DFT results

Formula, System, Functional, Remark, Isotropic ¹H HFCC [MHz], Weakest principal hyperfine coupling to the hydrogen-1 nucleus [MHz], Intermediate-magnitude principal value of the ¹H hyperfine tensor [MHz], ¹H hyperfine interaction along the principal axis of strongest coupling [MHz]
non-crystalline In-Ga oxide of metal composition In:Ga = 2:1, "H atom (neighbours Ga at 1.83 Å (which has 4 O), In at 2.03 Å (4 O), In at 2.43 Å (5 O); nearest O at 2.47 and 2.56 Å) at an O vacancy holding one H (charge 0; as H on metal; the missing O was bonded to 2 In and 1 Ga; nearest metals Ga at 1.9 Å, In at 2.2 Å, In at 2.3 Å, In at 3.4 Å and In at 3.5 Å)", HSE06 on r2SCAN geometries, not checked against measurements; a learned potential made the glass; this form is never the stable one in HSE06, 19.3, 16.5, 17.1, 24.4
amorphous Ga2O3, "H atom (neighbours Ga at 1.58 Å (which has 3 O); nearest O at 2.79 and 2.94 Å) at an O vacancy holding one H (charge 0; as H on metal; the missing O was bonded to 3 Ga; nearest metals Ga at 1.9 Å, Ga at 2.0 Å, Ga at 2.4 Å, Ga at 3.4 Å and Ga at 3.6 Å)", HSE06 on r2SCAN geometries, not checked against measurements; a learned potential made the glass; it may ionize in a larger cell; this form is never the stable one in HSE06, -39.8, -11.9, -53.3, -54.0